Simulation summary

TASK on r2SCAN geometries predicts that I-doped β-Ga2O3 (C2/m, 5.56% of O sites substituted, 3.2×10²¹ cm⁻³) (neutral dopant superlattice, 3 Ga nearest neighbors, 1 of them tetrahedrally coordinated, lattice fixed at the undoped r2SCAN value, without SOC) (remark: not checked against measurements) has an εF − εc for rigid undoped-host bands at matched electron concentration of 1.813 eV and a D(EF) for rigid bands of the pure host at matched electron density of 3.6e+21 per eV per cm³.
TASK on r2SCAN geometries gives F-43m AlP containing 3.8×10²⁰ cm⁻³ of Ge_Al defects (1.56% of Al sites) (periodically repeated neutral dopants, lattice constants fixed at the undoped r2SCAN values, no SOC) (remark: not checked against measurements; dopant states pin the Fermi level, so the carrier count is an estimate) an εF − εc for rigid undoped-host bands at matched electron concentration of 0.097 eV and a D(EF) for rigid bands of the pure host at matched electron density of 1.4e+21 per eV per cm³.
r2SCAN gives cubic BN (F-43m) doped with O on 1.56% of the N sites (1.3×10²¹ cm⁻³) (periodically repeated neutral dopants, lattice constants fixed at the undoped r2SCAN values, no SOC) (remark: not checked against measurements; the Fermi level is uncertain) a Fermi energy EF above the conduction-band minimum (CBM) of 0.322 eV.
LAK on r2SCAN geometries gives Pmc2₁ MgZnO2 with an Al-for-Zn substitution level of 3.12% (6.6×10²⁰ cm⁻³) (ordered alloy phase, periodic dopants in the neutral charge state, undoped r2SCAN lattice vectors, spin-orbit effects omitted) (remark: not checked against measurements) an εF − εc for rigid undoped-host bands at matched electron concentration of 0.740 eV and a D(EF) for rigid bands of the pure host at matched electron density of 1.6e+21 per eV per cm³.
r2SCAN predicts that BP (F-43m) with S on 1.56% of the P sites (6.7×10²⁰ cm⁻³) (periodic array of neutral dopants, at the undoped r2SCAN lattice, no spin-orbit coupling) (remark: not checked against measurements) has an εF − εc for rigid undoped-host bands at matched electron concentration of 0.193 eV and a D(EF) for rigid bands of the pure host at matched electron density of 5.2e+21 per eV per cm³.